Computed values

| formula | case | method | remark | result |
|---|---|---|---|---|
| a-InGaZnO (In:Ga:Zn = 1:1:2) | interstitial H (charge 0; as H on metal; nearest metals Zn at 1.7 Å, Zn at 2.0 Å, Ga at 2.6 Å, Ga at 3.3 Å and In at 3.3 Å) | DFT (r2SCAN) | not checked against measurements; a learned potential made the glass; the structure isn't a minimum in HSE06; this form is never the stable one in HSE06 | rms EPR linewidth ΔB_rms (whole pattern, In, Ga and H hyperfine structure) 16.5 mT; standard deviation σ of the entire In, Ga and H hyperfine pattern in ESR after removing the nucleus with the largest contribution 9.5 mT; unpaired-spin participation ratio relative to the cell size (about 160 atoms) 0.032 |
| a-InGaZnO (In:Ga:Zn = 5:1:3) | O vacancy holding one H (charge 0; as H on metal; the missing O was bonded to 2 In, 1 Ga and 1 Zn; nearest metals In at 2.0 Å, In at 2.0 Å, In at 2.6 Å, In at 3.3 Å and Ga at 3.5 Å) | LAK on r²SCAN geometries | not checked against measurements; a learned potential made the glass; the structure isn't a minimum in HSE06; it may ionize in a larger cell; this form is never the stable one in HSE06 | rms EPR linewidth ΔB_rms (whole pattern, In, Ga and H hyperfine structure) 306.9 mT; standard deviation σ of the entire In, Ga and H hyperfine pattern in ESR after removing the nucleus with the largest contribution 96.1 mT; unpaired-spin participation ratio relative to the cell size (about 170 atoms) 0.066 |
| amorphous Ga₂O₃ (a-Ga₂O₃) | interstitial H (charge 0; as a hydroxyl; nearest metals Ga at 2.4 Å, Ga at 2.6 Å, Ga at 2.6 Å, Ga at 3.2 Å and Ga at 3.2 Å) | LAK on r²SCAN geometries | not checked against measurements; a learned potential made the glass; this form is never the stable one in HSE06 | rms EPR linewidth ΔB_rms (whole pattern, In, Ga and H hyperfine structure) 99.0 mT; standard deviation σ of the entire In, Ga and H hyperfine pattern in ESR after removing the nucleus with the largest contribution 10.6 mT; unpaired-spin participation ratio relative to the cell size (about 180 atoms) 0.028 |
| low-density amorphous InGaZnO₄ (4.75 g/cm³) | O vacancy holding one H (charge 0; as H on metal; the missing O was bonded to 2 Ga and 1 Zn; nearest metals Zn at 1.7 Å, Ga at 1.7 Å, Ga at 2.7 Å, Ga at 3.6 Å and In at 3.8 Å) | LAK on r²SCAN geometries | not checked against measurements; a learned potential made the glass; it may ionize in a larger cell; this form is never the stable one in HSE06 | rms EPR linewidth ΔB_rms (whole pattern, In, Ga and H hyperfine structure) 88.7 mT; standard deviation σ of the entire In, Ga and H hyperfine pattern in ESR after removing the nucleus with the largest contribution 43.3 mT; unpaired-spin participation ratio relative to the cell size (about 170 atoms) 0.046 |
| a-InGaZnO (In:Ga:Zn = 1:2:1) | O vacancy (charge +1; the missing O was bonded to 3 Ga; nearest metals Ga at 1.8 Å, Ga at 1.8 Å, Ga at 2.4 Å, Ga at 3.3 Å and Zn at 3.4 Å) | DFT (r2SCAN) | not checked against measurements; a learned potential made the glass; this form is never the stable one in HSE06 | rms EPR linewidth ΔB_rms (whole pattern, In, Ga and H hyperfine structure) 51.1 mT; standard deviation σ of the entire In, Ga and H hyperfine pattern in ESR after removing the nucleus with the largest contribution 19.8 mT; unpaired-spin participation ratio relative to the cell size (about 170 atoms) 0.046 |
| amorphous indium-zinc oxide (5:1 In:Zn) | O vacancy (charge +1; the missing O was bonded to 3 In and 1 Zn; nearest metals In at 1.7 Å, Zn at 2.4 Å, In at 2.7 Å, In at 2.9 Å and In at 2.9 Å) | LAK on r²SCAN geometries | not checked against measurements; a learned potential made the glass; it may ionize in a larger cell; this form is never the stable one in HSE06 | rms EPR linewidth ΔB_rms (whole pattern, In, Ga and H hyperfine structure) 427.6 mT; standard deviation σ of the entire In, Ga and H hyperfine pattern in ESR after removing the nucleus with the largest contribution 44.0 mT; unpaired-spin participation ratio relative to the cell size (about 170 atoms) 0.054 |
| amorphous In-Ga oxide (In:Ga = 3:1) | O vacancy (charge +1; the missing O was bonded to 4 In; nearest metals In at 2.0 Å, In at 2.3 Å, In at 2.6 Å, In at 3.4 Å and In at 3.9 Å) | HSE06 on r²SCAN geometries | not checked against measurements; a learned potential made the glass; it may ionize in a larger cell; this form is never the stable one in HSE06 | rms EPR linewidth ΔB_rms (whole pattern, In, Ga and H hyperfine structure) 232.4 mT; standard deviation σ of the entire In, Ga and H hyperfine pattern in ESR after removing the nucleus with the largest contribution 67.7 mT; unpaired-spin participation ratio relative to the cell size (about 180 atoms) 0.050 |
| a-InGaZnO (In:Ga:Zn = 5:1:6) | O vacancy (charge +1; the missing O was bonded to 4 Zn; nearest metals Zn at 1.8 Å, Zn at 1.8 Å, Zn at 1.9 Å, Zn at 2.1 Å and Ga at 3.4 Å) | HSE06 on r²SCAN geometries | not checked against measurements; a learned potential made the glass; it may ionize in a larger cell; this form is never the stable one in HSE06 | rms EPR linewidth ΔB_rms (whole pattern, In, Ga and H hyperfine structure) 18.5 mT; standard deviation σ of the entire In, Ga and H hyperfine pattern in ESR after removing the nucleus with the largest contribution 14.9 mT; unpaired-spin participation ratio relative to the cell size (about 160 atoms) 0.079 |